First-principles data

At the HSE06 level, Cd₂Zn [C2/m] (remark: without LO-TO splitting) shows a maximum zone-center phonon frequency (no LO-TO splitting) of 153 cm^-1.